Calculations on K2LiSb in Cmcm with mBJ yield a harmonic mean of the directional hole effective masses of 2.276 m_0. With r2SCAN+D4, we obtain for Bi5SbSe4Te5 in Cm a harmonic mean of the directional hole effective masses of 0.141 m_0. With MS2, we obtain for tetragonal barium titanate (at 5 GPa) (remark: doubtful) a harmonic mean of the directional hole effective masses of 1.152 m_0. With optB88-vdW+U, we obtain for PbZnI4 in P3m1 a harmonic mean of the directional hole effective masses of 0.711 m_0. Calculations on HfO6Sr2Ti in I4/m with PW91 (remark: doubtful) yield a harmonic mean of the directional hole effective masses of 1.886 m_0. With GLLB-SC, we obtain for Ca4I5P in I4/mmm a harmonic mean of the directional hole effective masses of 0.946 m_0. Calculations on Sb2SSeI2 in P21/m (-1.6% uniaxial strain along [001]) with PBE+D3(BJ) (remark: doubtful) yield a harmonic mean of the directional hole effective masses of 0.632 m_0. With GGA-PBE, we obtain for ordered Ga0.5In1.5O3 in Cm (remark: doubtful) a harmonic mean of the directional hole effective masses of 1.458 m_0. Calculations on Mg2SnSiO6 in R3 with r2SCAN+D3(BJ) (remark: doubtful) yield a harmonic mean of the directional hole effective masses of 2.045 m_0. Calculations on NbO8Sc2Ta in I-4 with r²SCAN yield a harmonic mean of the directional hole effective masses of 1.810 m_0. With GGA-PBEsol, we obtain for ferruccite (sodium tetrafluoroborate) in Cmcm (remark: doubtful) a harmonic mean of the directional hole effective masses of 6.296 m_0. With DFT-LDA, we obtain for GaInO6Zn3 in R3m (+3.6% biaxial strain in the (0001) plane) a harmonic mean of the directional hole effective masses of 1.104 m_0, a strain energy per atom of 23.41 meV atom⁻¹ and an average in-plane stress (tensile positive) of 8.550 GPa. With PBE+U, we obtain for Mg3O8Si2Zn in Pmc21 (remark: doubtful) a harmonic mean of the directional hole effective masses of 3.697 m_0. With DFT-LDA, we obtain for gallium phosphate in I-4 (+1.2% uniaxial strain along [110]) (remark: doubtful) a harmonic mean of the directional hole effective masses of 3.759 m_0. Calculations on ordered WSe1.75Te0.25 in P3m1 (+2% biaxial strain in the (0001) plane) with PBE+D3(BJ) yield a harmonic mean of the directional hole effective masses of 0.951 m_0, a strain energy per atom of 10.70 meV atom⁻¹ and an average in-plane stress (tensile positive) of 4.138 GPa. Calculations on titanium orthosilicate in C2 with optB88-vdW yield a harmonic mean of the directional hole effective masses of 2.204 m_0. With GGA-PBE, we obtain for O6SnSr2Ti in I4/m (-2.4% biaxial strain in the (001) plane) (remark: doubtful) a harmonic mean of the directional hole effective masses of 2.052 m_0. With revPBE, we obtain for AgH8Li3N4 in I-4 (+3% biaxial strain in the (001) plane) (remark: doubtful) a harmonic mean of the directional hole effective masses of 2.640 m_0. With GGA-PBE, we obtain for delafossite AgAlO2 in R-3m (remark: doubtful) a harmonic mean of the directional hole effective masses of 1.070 m_0. Calculations on a 2D sheet of molybdenum trioxide with DFT-LDA yield a harmonic mean of the directional hole effective masses of 1.177 m_0. Calculations on KLaS4Si in P21/m (+2.4% biaxial strain in the (001) plane) with r²SCAN yield a harmonic mean of the directional hole effective masses of 0.930 m_0, a strain energy per atom of 5.709 meV atom⁻¹ and an average in-plane stress (tensile positive) of 1.477 GPa. With GGA-PBEsol, we obtain for YNbO4 in P-4m2 (remark: doubtful) a harmonic mean of the directional hole effective masses of 1.374 m_0. With vdW-DF, we obtain for rutile titanium dioxide (+5.4% shear strain between [110] and [001]) a harmonic mean of the directional hole effective masses of 3.522 m_0, a strain energy per atom of 11.20 meV atom⁻¹ and a shear stress of 6.068 GPa. Experimentally, unstrained TiO2 (anatase, I41/amd) has a hole mass of 0.8 m_e. With GGA-PBEsol, we obtain for LaO9Ta3 in C2/m (+0.8% uniaxial strain along [001]) (remark: doubtful) a harmonic mean of the directional hole effective masses of 1.633 m_0. Calculations on AsAuK2 in Cmcm (-2% biaxial strain in the (001) plane) with GGA-PBEsol (remark: doubtful) yield a harmonic mean of the directional hole effective masses of 1.192 m_0. With PBE+D3(BJ), we obtain for vanadium pentoxide in P-1 (+2% biaxial strain in the (100) plane) (remark: doubtful) a harmonic mean of the directional hole effective masses of 2.109 m_0. With vdW-DF-C09, we obtain for AgBr4Sc in P2/m (-1.6% uniaxial strain along [001]) a harmonic mean of the directional hole effective masses of 0.957 m_0, a strain energy per atom of 0.716 meV atom⁻¹ and a uniaxial stress (tension positive) of -0.514 GPa. With GGA-PBEsol, we obtain for cubic AsCa3N a harmonic mean of the directional hole effective masses of 0.187 m_0, a polycrystalline shear modulus in the Voigt-Reuss-Hill approximation of 55.55 GPa, a VRH Young's modulus of 129.9 GPa, a single-crystal elastic constant C11 of 152.0 GPa and a single-crystal elastic constant C12 of 22.27 GPa. Calculations on LuNbO8Si2 in I-4m2 with DFT-LDA yield a harmonic mean of the directional hole effective masses of 3.350 m_0. With GGA-PBE, we obtain for Li2AlBZrO6 in R3m a harmonic mean of the directional hole effective masses of 1.778 m_0. Calculations on As3Ga4In4P5 in Cm (-0.8% uniaxial strain along [010]) with PBE+D3(BJ) yield a harmonic mean of the directional hole effective masses of 0.103 m_0, a strain energy per atom of 0.480 meV atom⁻¹ and a uniaxial stress (tension positive) of -0.800 GPa. Calculations on BaO6SrZr2 in Pmm2 (+1.5% biaxial strain in the (001) plane, other dimensions held) with GGA-PBE (remark: doubtful) yield a harmonic mean of the directional hole effective masses of 1.511 m_0.